Simulation summary

[PBE+D3(BJ)] ordered AlP0.5Sb0.5 (P3m1), under biaxial strain of -1.5% in the (0001) plane: energy relative to the unstrained cell = 5.177 meV/atom, mean in-plane stress, positive in tension = -2.308 GPa
[revTPSS] InAl2P2As (I-4m2), under biaxial strain of -1.5% in the (001) plane: energy relative to the unstrained cell = 3.680 meV/atom, mean in-plane stress, positive in tension = -1.656 GPa
[GFN1-xTB (tight binding)] cubic BN, uniaxially strained by -1.5% along [110]: energy relative to the unstrained cell = 3.648 meV/atom, uniaxial stress, positive in tension = -13.38 GPa
[GFN1-xTB (tight binding)] Pt, +3% biaxial strain parallel to (001), zero out-of-plane strain: energy relative to the unstrained cell = 37.52 meV/atom, mean in-plane stress, positive in tension = 9.881 GPa
[DFT (PBEsol)] B1 BaS, under biaxial strain of -0.75% in the (111) plane: energy relative to the unstrained cell = 0.977 meV/atom, mean in-plane stress, positive in tension = -0.554 GPa
[DFT (r2SCAN)] AlAs, under biaxial strain of -2.25% in the (001) plane: energy relative to the unstrained cell = 9.176 meV/atom, mean in-plane stress, positive in tension = -2.912 GPa
[PET-OMat-S+D3(BJ) (machine-learned potential)] GeSSe (P3m1), -1% uniaxial strain along [0001]: energy relative to the unstrained cell = 0.028 meV/atom, uniaxial stress, positive in tension = -0.111 GPa
[PBE+D3(BJ)] rhombohedral LaAlO3 (R-3c), under biaxial strain of +1% in the (0001) plane: energy relative to the unstrained cell = 2.875 meV/atom, mean in-plane stress, positive in tension = 4.149 GPa
[MACE-MPA-0 (machine-learned potential)] B3 ZnO, [110] axis strained by +2.4%, remaining dimensions unchanged: energy relative to the unstrained cell = 4.344 meV/atom, uniaxial stress, positive in tension = 4.589 GPa
[EAM (force field)] B11 TiAg (P4/nmm), +3% biaxial strain in the (001) plane, other dimensions held: energy relative to the unstrained cell = 17.55 meV/atom, mean in-plane stress, positive in tension = 4.796 GPa
[PET-MAD-S 1.6 (machine-learned potential)] antifluorite Li2Se, uniaxially strained by +1% along [111]: energy relative to the unstrained cell = 0.429 meV/atom, uniaxial stress, positive in tension = 0.717 GPa
[DFT (PBE)] ordered Si0.5Ge0.5 (Pmma), under biaxial strain of -1.5% in the (001) plane: energy relative to the unstrained cell = 4.644 meV/atom, mean in-plane stress, positive in tension = -2.265 GPa
[CHGNet 0.3.0 (machine-learned potential)] 211 MAX phase Ti2AlC, under biaxial strain of +2% in the (0001) plane: energy relative to the unstrained cell = 6.344 meV/atom, mean in-plane stress, positive in tension = 3.251 GPa
[EAM (force field)] B2 MgAg (Pm-3m), under biaxial strain of +4.5% in the (001) plane: energy relative to the unstrained cell = 1.287 meV/atom, mean in-plane stress, positive in tension = 0.615 GPa
[GFN1-xTB (tight binding)] InN, +4.5% biaxial strain parallel to (0001), zero out-of-plane strain: energy relative to the unstrained cell = 34.58 meV/atom, mean in-plane stress, positive in tension = 6.409 GPa
[DFT (PBEsol)] CdZnSe2 (P-4m2), -3% uniaxial strain along [001], other dimensions held: energy relative to the unstrained cell = 5.883 meV/atom